Calculated properties

crystal; symmetry; theory; result
Cd4SeTe3; Cm; GGA-PBE; hole effective mass (harmonic mean over directions) 0.145 m_0
trigonal Sc3In2GaN6; P3m1, No. 156; LDA; "hole effective mass (harmonic mean over directions) 0.589 m_0; excess enthalpy over a mechanical mixture of P3m1 ScInN2 and P3m1 ScGaN2 15.18 meV atom⁻¹"